At the r2SCAN meta-GGA level, SrCuGe in P-6m2 shows a cell volume per atom of 23.3 Å^3/atom.